First-principles data

- BaMg2Ag4Zn (R-3m): HSE06 calculated E_gap 0.00 eV